r²SCAN predicts that SrLu2O4 (space group Cmcm) (remark: without LO-TO splitting) has a top zone-centre optical mode of 621 1/cm.
r²SCAN predicts that Cu₂CdPbSe₂Te₂ (space group Fmm2, no. 42) (at 2 GPa) (remark: without LO-TO splitting) has a top zone-centre optical mode of 190 1/cm.